DFT results

TiAlN2 (titanium aluminum nitride) (I41/amd, tetragonal), V_N–F complex
functional: DFT-r2SCAN
remark: not checked against measurements
log10 of the vacancy-to-host-atom ratio at which half of the fluorine is trapped at 100 °C: -79.2
log10 of the vacancy-to-host-atom ratio at which half of the fluorine is trapped at 400 °C: -44.0
log10 of the vacancy-to-host-atom ratio at which half of the fluorine is trapped at 800 °C: -27.7

ZrN (Fm-3m), F trapped at a vacancy of N
functional: r2SCAN+rVV10 on rescaled r2SCAN geometries
remark: not checked against measurements
log10 of the vacancy-to-host-atom ratio at which half of the fluorine is trapped at 100 °C: -40.7
log10 of the vacancy-to-host-atom ratio at which half of the fluorine is trapped at 400 °C: -23.0
log10 of the vacancy-to-host-atom ratio at which half of the fluorine is trapped at 800 °C: -14.8